Simulation summary

formula  space group  system  experimental value  theory  remark  result
1T-hafnium(IV) selenide  -  -  band gap = 1.1 eV  HISS  -  computed largest eigenvalue gap in the neighborhood of the Fermi level 1.508 eV; computed occupied-unoccupied gap 1.508 eV
CdZn3S2Se2  Amm2  As substituting for S (next to 2 Cd and 2 Zn), 25% As  -  PBEsol+D3(BJ)  -  computed largest eigenvalue gap in the neighborhood of the Fermi level 0.636 eV; computed occupied-unoccupied gap 0.000 eV
HfZrO4  I41md  neutral O vacancy (site 1 of 5), 24-atom cell  -  DD-r2SCANH  -  computed largest eigenvalue gap in the neighborhood of the Fermi level 3.531 eV; computed occupied-unoccupied gap 2.662 eV
tetragonal tungstic oxide  P4/nmm  Ir_W, 1 in 8  WO3 (P21/c): band gap = 2.6 eV (n-type)  DD-RSH-CAM  doubtful: the moment doesn't fit the electron count, so bands are partly filled on this k-mesh  computed largest eigenvalue gap in the neighborhood of the Fermi level 0.632 eV; computed occupied-unoccupied gap 0.000 eV; cell spin magnetic moment 1.5 μB; largest local magnetic moment (spin contribution) 0.849 μB
GaAl5P3As3  Pmm2  neutral v_Al (site 1 of 5), 24-atom cell  -  DSH  -  computed largest eigenvalue gap in the neighborhood of the Fermi level 1.092 eV; computed occupied-unoccupied gap 0.000 eV
RbNaTa2O6  P4/mmm  K substituting for Rb, 1 in 4  -  AM05  -  computed largest eigenvalue gap in the neighborhood of the Fermi level 2.037 eV; computed occupied-unoccupied gap 2.037 eV
Zn2TiO4  P4322  Sc substituting for Ti, 1 in 4  undoped Zn2TiO4 (cubic inverse spinel, Fd-3m): optical gap = 3.56 eV (direct Tauc plot, phase assigned within multiphase powder, diffuse reflectance Tauc plot)  hybrid DFT (HSE06)  -  computed largest eigenvalue gap in the neighborhood of the Fermi level 3.518 eV; computed occupied-unoccupied gap 0.000 eV; cell spin magnetic moment 1 μB; largest local magnetic moment (spin contribution) 0.154 μB
ilmenite-type CuVO3  R-3  -  -  hybrid DFT (HSE06)  -  computed largest eigenvalue gap in the neighborhood of the Fermi level 1.459 eV; computed occupied-unoccupied gap 1.459 eV